r2SCAN predicts that IrIn$_2$BiO$_8$ (space group Cmmm, No. 65) (remark: not the ground state) has a maximum site-projected spin moment of 0.944 Bohr magnetons.